compound  symmetry  case  theory  remark  net spin on the atom (in its Voronoi cell) [electrons]
diamond cubic Si  Fd-3m, no. 227  manganese at a substitutional site, charge 0, spin 3/2, about C3v symmetry, nucleus: Si with 4 Si at 2.33 to 2.36 Å, 3.96 Å from the atom with the most spin, mean of 3 alike  DD-PBE0 on HSE06 geometries  may be spin-contaminated  0.014